Simulation summary

MgPbSSe [R3m] by WC -> electron band mass 0.52 m0
ordered Rb<sub>0.5</sub>K<sub>0.5</sub>BiO<sub>2</sub> [C2] by PBE+D4 -> V/N 20.6 Å^3/atom
cubic LaAlO3 [Pm-3m], +1% uniaxial strain along [110] by PBE+D4 -> hole eff. mass (directional harmonic avg.) 0.858 m0
ordered Ga<sub>0.25</sub>Al<sub>0.75</sub>P<sub>0.5</sub>As<sub>0.5</sub> [Pm], +2.4% uniaxial strain along [001] by DFT-PBEsol -> unit cell dimension a 6.830 Å, b lattice parameter 3.910 Å, c lattice constant 6.984 Å, D<sub>calc</sub> 3.444 g/cm³, mean nearest-neighbor separation 2.403 Å, minimum first-shell distance around P 2.391 Å
Co2Ni5 [Immm], +2% uniaxial strain along [100] by PET-OMat-S (machine-learned potential) -> V/N 10.9 Å^3/atom
Sr3PbO [Pm-3m], on the lattice of Ba3PbO by DFT-PBE -> calculated energy band gap 0.00 eV
Ag<sub>2</sub>Cu<sub>2</sub>O<sub>6</sub>Te [C2/m], on the lattice of Na2Cu2TeO6 by PBE0 -> calculated minimum direct energy gap 2.923 eV, maximum spin magnetic moment on a single atom 0.732 μB
CoFe<sub>3</sub>Ni<sub>2</sub>P<sub>3</sub> [Amm2] by PET-OMat-S (machine-learned potential) -> shear modulus (VRH average) 79.55 GPa, Hill-averaged Young's modulus 210.2 GPa